Q: What does harmonic transition-state theory on optB88-vdW//rev-vdW-DF2 give for the formation of CH2C* and C* from CH2CC* on the Mo/N-terminated (001) facet of β-phase Mo2N (remark: the same calculation in rev-vdW-DF2 missed its lab check on barriers; the program warned about an electronic state)?
A: The log10 k_fwd (s⁻¹) at 200 °C is -3.3, the log10 k_fwd (s⁻¹) at 300 °C is -0.3 and the log10 k_fwd (s⁻¹) at 400 °C is 1.9.